Calculated properties

At the transition-state theory with Eckart tunneling on ωB97M-V//ωB97X-D3(BJ) level, the gas-phase reaction Al(CH3)3 + HOSiH2OSiH2OH → Al(OSiH2OSiH2OH)(CH3)2 + CH4 (path: direct proton transfer from the second OH; second reactant: a molecular model of a pair of neighbouring silanols; surface modeled: silica) (remark: not checked against measurements; overstated, as the saddle lies below the reactants) shows a log10 of the high-pressure-limit rate constant (cm³ molecule⁻¹ s⁻¹) at 100 °C of -12.0, a log10 of the high-pressure-limit rate constant (cm³ molecule⁻¹ s⁻¹) at 200 °C of -12.8, a log10 of the high-pressure-limit rate constant (cm³ molecule⁻¹ s⁻¹) at 300 °C of -13.3 and a log10 of the high-pressure-limit rate constant (cm³ molecule⁻¹ s⁻¹) at 400 °C of -13.6.

At the transition-state theory with Eckart tunneling on r²SCAN-D4//ωB97X-D3(BJ) level, the gas-phase oxygen transfer WCp2 + N2O → WOCp2 + N2 (remark: the same calculation in ωB97M-V missed its lab check on rates; spin-contaminated; needs a change of spin, so may be far slower; strong spin-orbit coupling is left out; a far lower saddle may exist) shows a log10 k_HPL (singlet pathway, T = 100 °C, k in cm³/molecule/s) of -20.6, a log10 k_HPL (singlet pathway, T = 200 °C, k in cm³/molecule/s) of -19.1, a log10 k_HPL (singlet pathway, T = 300 °C, k in cm³/molecule/s) of -18.1 and a log10 k_HPL (singlet pathway, T = 400 °C, k in cm³/molecule/s) of -17.4.

According to transition-state theory with Eckart tunneling on CCSD(T)//ωB97X-D3(BJ), the homogeneous gas-phase protolytic reaction between SnH₂(CH₃)₂ and H₂ producing SnH₃(CH₃) and CH₄ (remark: the same calculation in ωB97M-V missed its lab check on rates; its basis overbinds saddles with such heavy atoms, so the barrier is probably too low) has a log10 of the high-pressure-limit rate constant (cm³ molecule⁻¹ s⁻¹) at 100 °C of -49.6, a log10 of the high-pressure-limit rate constant (cm³ molecule⁻¹ s⁻¹) at 200 °C of -42.7, a log10 of the high-pressure-limit rate constant (cm³ molecule⁻¹ s⁻¹) at 300 °C of -37.5 and a log10 of the high-pressure-limit rate constant (cm³ molecule⁻¹ s⁻¹) at 400 °C of -33.7.

At the transition-state theory with Eckart tunneling on PBE0-D3(BJ)//ωB97X-D3(BJ) level, the gas-phase ligand exchange SiH2Br2 + AlH3 → SiH3Br + AlH2Br (remark: not checked against measurements; overstated, as the saddle lies below the reactants) shows a log10 of the high-pressure-limit rate constant (cm³ molecule⁻¹ s⁻¹) at 100 °C of -12.0, a log10 of the high-pressure-limit rate constant (cm³ molecule⁻¹ s⁻¹) at 200 °C of -12.2, a log10 of the high-pressure-limit rate constant (cm³ molecule⁻¹ s⁻¹) at 300 °C of -12.4 and a log10 of the high-pressure-limit rate constant (cm³ molecule⁻¹ s⁻¹) at 400 °C of -12.5.

According to transition-state theory with Eckart tunneling on PW6B95-D3(BJ)//ωB97X-D3(BJ), the exchange reaction PtF₆(g) + BCl₃(g) → PtClF₅(g) + BCl₂F(g) (remark: not checked against measurements; in ωB97M-V at 300 °C it's limited by collisions, so only an upper bound; overstated, as the saddle lies below the reactants; strong spin-orbit coupling is left out) has a log10 of the high-pressure-limit rate constant (cm³ molecule⁻¹ s⁻¹) at 100 °C of -9.6, a log10 of the high-pressure-limit rate constant (cm³ molecule⁻¹ s⁻¹) at 200 °C of -9.6, a log10 of the high-pressure-limit rate constant (cm³ molecule⁻¹ s⁻¹) at 300 °C of -9.5 and a log10 of the high-pressure-limit rate constant (cm³ molecule⁻¹ s⁻¹) at 400 °C of -9.5.

At the transition-state theory with Eckart tunneling on PW6B95-D3(BJ)//ωB97X-D3(BJ) level, the gas-phase protolysis Nb(CH3O)Cl4 + CH3OH → Nb(CH3O)2Cl3 + HCl (remark: the same calculation in ωB97M-V missed its lab check on rates; overstated, as the saddle lies below the reactants) shows a log10 of the high-pressure-limit rate constant (cm³ molecule⁻¹ s⁻¹) at 100 °C of -14.7, a log10 of the high-pressure-limit rate constant (cm³ molecule⁻¹ s⁻¹) at 200 °C of -14.7, a log10 of the high-pressure-limit rate constant (cm³ molecule⁻¹ s⁻¹) at 300 °C of -14.7 and a log10 of the high-pressure-limit rate constant (cm³ molecule⁻¹ s⁻¹) at 400 °C of -14.6.

According to transition-state theory with Eckart tunneling on PW6B95-D3(BJ)//ωB97X-D3(BJ), the homogeneous gas-phase protolytic reaction between WO(CH₃O)₂F₂ and CH₃OH producing WO(CH₃O)₃F and HF (remark: the same calculation in ωB97M-V missed its lab check on rates; overstated, as the saddle lies below the reactants) has a log10 of the high-pressure-limit rate constant (cm³ molecule⁻¹ s⁻¹) at 100 °C of -14.8, a log10 of the high-pressure-limit rate constant (cm³ molecule⁻¹ s⁻¹) at 200 °C of -14.9, a log10 of the high-pressure-limit rate constant (cm³ molecule⁻¹ s⁻¹) at 300 °C of -14.9 and a log10 of the high-pressure-limit rate constant (cm³ molecule⁻¹ s⁻¹) at 400 °C of -14.9.

According to transition-state theory with Eckart tunneling on PW6B95-D3(BJ)//ωB97X-D3(BJ), the gas-phase protolysis Cu(dmap)2 + N2H4 → Cu(NH2NH)(dmap) + Hdmap (Hdmap: 1-dimethylamino-2-propanol, dmap: 1-dimethylamino-2-propoxide) (remark: the same calculation in ωB97M-V missed its lab check on rates) has a log10 of the high-pressure-limit rate constant (cm³ molecule⁻¹ s⁻¹) at 100 °C of -20.4, a log10 of the high-pressure-limit rate constant (cm³ molecule⁻¹ s⁻¹) at 200 °C of -19.1, a log10 of the high-pressure-limit rate constant (cm³ molecule⁻¹ s⁻¹) at 300 °C of -18.3 and a log10 of the high-pressure-limit rate constant (cm³ molecule⁻¹ s⁻¹) at 400 °C of -17.7.